DFT results

| Crystal | Symmetry | System | Theory | Remark | Result |
|---|---|---|---|---|---|
| (11$\bar{2}$0)-oriented Co$_4$PdNi surface | No. 187 | 5.1 Å thick film | WC | doubtful | spin polarisation of the electronic states near the Fermi level -78.43 % |
| (001)-oriented CrAl$_{12}$ surface | No. 204 | 7.5 Å thick film | r2SCAN | doubtful | spin polarisation of the electronic states near the Fermi level 15.56 % |
| NiCu3Al2 | P3m1 | Zn substituting for Al (site 1 of 4), 25% Zn | r2SCAN | - | spin polarisation of the electronic states near the Fermi level -14.57 %; max. atomic spin moment m$_s$ 0.431 Bohr magnetons |
| Heusler MnCo$_2$Si | - | $\mathrm{Au_{Mn}}$ defect, site fraction 1/8 | r2SCAN+rVV10 | doubtful: the average over energy may be far from the value at the Fermi level itself, and can even change the other way | spin polarisation of the electronic states near the Fermi level 57.81 % |
| (110)-oriented HfIrCoIn surface | No. 216 | 4.5 Å thick film | r2SCAN | - | spin polarisation of the electronic states near the Fermi level -29.28 %; max. atomic spin moment m$_s$ 1.204 Bohr magnetons |
| Co$_2$Se$_3$ (cobalt sesquiselenide) | - | (0001)-cut slab, approx. thickness 10 Å, Fe instead of the outermost Co | HSE06 | - | spin polarisation of the electronic states near the Fermi level 49.61 % |
| IrPd$_7$ | No. 225 | $\mathrm{Co_{Ir}}$ defect, site fraction 1/4 | PBEsol | - | spin polarisation of the electronic states near the Fermi level -5.62 %; net magnetic moment of the simulation cell (spin only) 3.088 Bohr magnetons; max. atomic spin moment m$_s$ 2.062 Bohr magnetons |
| Hf$_2$Pt$_2$Se$_3$Te$_5$ | No. 1 | vanadium replacing Pt (site 2 of 2), site fraction 1/4 | r2SCAN+rVV10 | - | spin polarisation of the electronic states near the Fermi level 32.98 % |